Al2ZnSeS3(001) surface (space group P1), outermost layer half a layer of Al, subsurface Se, from the bulk band edges by HSE -> ionization potential 7.25 eV
vasilite (Pd16S7), neutral Pd vacancy (V_Pd), Pd-rich chemical potential, lattice site 8c, frac. coords. [0.12, 0.12, 0.12] by r²SCAN -> unrelaxed formation energy 0.54 eV, change of net moment 0.0 μB
Ga2IrRhSr(103) surface (space group I-4m2), outermost layer Rh, subsurface Ga by r²SCAN -> work function 4.04 eV
Ta2Bi2SrO9 (space group Aea2), neutral O vacancy (V_O), Wyck. 8b, frac. coords. 0.25 0.25 0.8, O-rich environment by r²SCAN (remark: Another defect let the crystal relax to a form that is 5 meV per atom lower, so the crystal is unstable at 0 K) -> defect formation energy 3.63 eV
K2NiF4-type TiSr2O4(110) surface, outermost layer half a layer of O, subsurface Sr2TiO2 by r²SCAN -> outer atoms move out from slab middle (O) -0.28 Å
2-MnP4, P vacancy diffusion, path: the easiest by r2SCAN on a learned potential's paths -> migration barrier 1.25 eV
Zn3HgS4(110) surface (space group Pmn21), outermost layer S, subsurface Zn and S, from the bulk band edges by r²SCAN -> electron affinity 4.34 eV
RhBa6P2 (space group C2/m) by r2SCAN+rVV10 -> layer thickness between outermost nuclei 3.53 Å, layer spacing in the crystal 7.69 Å, shortest contact between layers 5.07 Å
Sn2PdMgSr(101) surface (space group P4/nmm), outermost layer Sr, subsurface MgSn by r²SCAN -> work function 3.12 eV
monoclinic HfO2 (space group P21/c), V_O-mediated S_O diffusion, charge state 0 by r²SCAN -> migration barrier (within the (1 0 0) plane) 3.01 eV, upper bound on the migration barrier (in all three dimensions) 3.11 eV
Fr4ReN3 (space group C2/c), N vacancy, site 4e at 0 0.85 0.25 by r2SCAN+rVV10 with HSE06 band edges (remark: The perfect crystal gains by a distortion that a defect or a carrier set off in another calculation, so it is probably unstable at 0 K, and these numbers are for the undistorted form) -> transition level above valence band (+2/+1) 0.14 eV, transition level below conduction band (+2/+1) 2.14 eV, transition level above valence band (+1/0) 1.57 eV, transition level below conduction band (+1/0) 0.71 eV
CdBeGe2As4(001) surface (space group I-4), outermost layer half a layer of As, subsurface BeGe, from the bulk band edges by r²SCAN -> electron affinity 4.64 eV
cubic BaSnO3 (space group Pm-3m) by r²SCAN -> energy above hull 0.0 meV/atom, cohesive energy 5.23 eV/atom, density 7.16 g/cm³, formation energy with spin-orbit coupling -2.458 eV/atom [experiment: density 7.238 g/cm³]
Pd3Nb2Se8 (space group Pbam), Pd vacancy (V_Pd), 2a site (0, 0, 0), most favorable growth conditions for the defect by r2SCAN with HSE06 band edges -> formation energy with Fermi level at valence band top (charge +2) 0.62 eV, formation energy with Fermi level at valence band top (charge 0) 1.40 eV, formation energy with Fermi level at valence band top (charge -1) 2.01 eV, formation energy with Fermi level at valence band top (charge -2) 2.88 eV
In5Co2Zr4(100) surface (space group P2/m), outermost layer In, subsurface In and In and, on the other side, outermost layer Zr, subsurface Zr and In by r²SCAN -> mean surface energy 1.29 J/m², mean tensile surface stress averaged over directions 1.2 N/m
cuprite (Cu2O), Mg–Cl complex (Mg_Cu–Cl_O) by HSE (remark: Cl_O–Mg_Cu can rearrange into a lower defect; the host may rearrange around Cl_O(-1); the host may rearrange around Mg_Cu(-1)) -> binding energy (positive if they attract) (Fermi level at the conduction band's bottom) 0.51 eV